Computed values

Within r²SCAN+rVV10, C14H13Ag2NO5P2 in P-1 is found to have a Bader partial charge averaged over Ag sites of 0.70 e, a Bader partial charge averaged over C sites of -0.06 e, a Bader partial charge averaged over P sites of 3.65 e, a Bader partial charge averaged over O sites of -1.52 e, a Bader partial charge averaged over N sites of -1.37 e and a Bader partial charge averaged over H sites of 0.08 e.
MnCoNi14 in Amm2 was studied in r2SCAN, where its d_NN(Co–Ni) equals 2.44 Å, its nearest-neighbour spacing d(Ni–Ni) equals 2.45 Å and its d_NN(Mn–Ni) equals 2.47 Å.
Within r2SCAN, RhMg2 in Cmcm is found to have a rhodium electric field gradient (V_zz) of -4.00 ×10²¹ V/m² and an EFG asymmetry (Rh) of 0.05.
Within r²SCAN+rVV10, KSr2PuBr8 in P2/m is found to have an electron effective mass along [10−1] of 14 m_0.